First-principles data

LAK run on Au₃VTe₄ (#215) (remark: doubtful) finished: mean electron mass = 3.00 electron masses
r2SCAN+rVV10 run on ordered GeSe₀.₂₅S₀.₇₅ (#6) (remark: doubtful) finished: mean electron mass = 0.30 electron masses
r2SCAN+D3(BJ)-ATM+SOC run on Rb₂AuCuSe₂ (#12) finished: mean electron mass = 0.39 electron masses
HLE17 run on BaSrCa₂Ge₂ (#31) finished: mean electron mass = 0.32 electron masses
GAM run on PtGeS (#198) (remark: doubtful) finished: mean electron mass = 0.38 electron masses
DFT-LDA run on HgHfCl₆ (#148) finished: mean electron mass = 0.76 electron masses
GGA-PBEsol run on MgHg3S4 (I-42m) finished: mean electron mass = 0.06 electron masses
GGA-PBEsol run on KLuO₂ (#160) finished: mean electron mass = 0.39 electron masses
r2SCAN+D3(BJ)-ATM run on Cs₂Li₂PtO₄ (#12) finished: mean electron mass = 1.75 electron masses
r2SCAN+SOC run on K₂HfBrI₅ (#107) (remark: doubtful) finished: mean electron mass = 1.12 electron masses
DFT-LDA run on Lu₂S₂Te (#164) finished: mean electron mass = 0.34 electron masses
SCAN+rVV10 run on GaAlSe₃ (#9) finished: mean electron mass = 0.22 electron masses